* 4Hb-TaSe2 [P63/mmc], wavelength: 633, thickness: 200: PBEsol ratio of the second-greatest to the greatest of the three principal plasma energies 1, reflectance at 633 nm 27 %, plasmonic quality −ε1/ε2 at 633 nm 0.00, lightness L* 57, redness a* 7, yellowness b* -11
* ScTiN$_{2}$ [R$\bar{3}$m]: r2SCAN ratio of the second-greatest to the greatest of the three principal plasma energies 1, mean ε2 of the transitions between bands from 800 to 2500 nm 4.5, mean absorption of a small sphere in water from 700 to 1350 nm 17.8 μm² per μm³, mean absorption of a small sphere in water from 400 to 700 nm 22.5 μm² per μm³
* YGaBr [P$\bar{3}$m1]: r2SCAN+rVV10 (remark: only rough, in a semimetal) ratio of the second-greatest to the greatest of the three principal plasma energies 1
* Lu$_{2}$BiO$_{2}$ [I4/mmm]: r2SCAN+rVV10 ratio of the second-greatest to the greatest of the three principal plasma energies 1
* Na2Sr2Hg [I4/mmm]: r2SCAN ratio of the second-greatest to the greatest of the three principal plasma energies 0.83
* Ca2Ge [P63/mmc]: r2SCAN+rVV10 (remark: only rough, in a semimetal) ratio of the second-greatest to the greatest of the three principal plasma energies 0.85
* BaPtSb [P6$_{3}$/mmc]: r2SCAN+rVV10 ratio of the second-greatest to the greatest of the three principal plasma energies 1
* Sr$_{3}$CrN$_{3}$ [P6$_{3}$/m]: r2SCAN (remark: only rough, in a semimetal) ratio of the second-greatest to the greatest of the three principal plasma energies 0.26
* LiMgPtGe [F$\bar{4}$3m]: r2SCAN ratio of the second-greatest to the greatest of the three principal plasma energies 1
* Ca$_{2}$HgN [R$\bar{3}$m]: r2SCAN+rVV10 ratio of the second-greatest to the greatest of the three principal plasma energies 1
* RbMg$_{2}$Sb$_{2}$ [I4/mmm]: r2SCAN ratio of the second-greatest to the greatest of the three principal plasma energies 0.56
* MgAs [F$\bar{4}$3m]: r2SCAN+rVV10 ratio of the second-greatest to the greatest of the three principal plasma energies 1
* Li$_{4}$MgGa [P6/mmm]: r2SCAN ratio of the second-greatest to the greatest of the three principal plasma energies 1, mean ε2 of the transitions between bands from 800 to 2500 nm 26.5, mean absorption of a small sphere in water from 700 to 1350 nm 4.0 μm² per μm³, mean absorption of a small sphere in water from 400 to 700 nm 33.7 μm² per μm³
* CaMgAu [Pnma]: r2SCAN ratio of the second-greatest to the greatest of the three principal plasma energies 0.96
* Li$_{4}$Au$_{2}$InSn [P$\bar{4}$m2]: r2SCAN ratio of the second-greatest to the greatest of the three principal plasma energies 1
* klockmannite copper monoselenide [P6$_{3}$/mmc]: r2SCAN+rVV10 ratio of the second-greatest to the greatest of the three principal plasma energies 1